First-principles data

Calculations on Y substituting for Eu in EuBi2O4Br (P4/mmm) (1 in 4) with SevenNet-0 (machine-learned potential) yield an energy of substitution of -2.10 eV.

With vdW-DF-cx, we obtain for Sb substituting for As in Ga3AlP2As2 (Amm2) (1 in 8) (remark: doubtful: it includes the strain energy of another functional's geometry) an energy of substitution of 0.80 eV.